DFT results

Within r2SCAN, GaAu6Pd2 [P-1, #2] is found to have a bare Drude plasma energy of 6.77 eV, a minimum principal-axis bare plasma energy ħω_p,min of 6.46 eV, a localized surface plasmon resonance quality factor −ε1/ε2 at 633 nm of 0.64, a solar-weighted absorptance of an optically thick sample of 31 %, a fraction of daylight transmitted by a 10-nm-thick film of 37 % and a hyperbolic window width of 0.00 eV. Within r2SCAN+rVV10, C17H17NO5 [P-1, #2] is found to have a computed bandgap of 3.3 eV. Cu3ReCl2F6 [C2/m] was studied in r2SCAN+rVV10, where its shortest Re–F bond length equals 1.92 Å, its shortest Cu–F bond length equals 2.02 Å and its shortest Cu–Cl bond length equals 2.15 Å. UNa2O3 [C2/m, #12] was studied in r2SCAN+U, where its ΔEf equals -2.7 eV per atom.